Calculated properties

1. solid Fe2(ptac)4(OEt)2, molecular crystal, space group P-1, 1 formula unit per primitive cell: rev-vdW-DF2 mean Fe-O bond length 2.016 Å, closest approach of fluorine and hydrogen atoms in different molecules 2.54 Å, shortest intermolecular H···H distance 2.29 Å, closest approach of fluorine and carbon atoms in different molecules 3.16 Å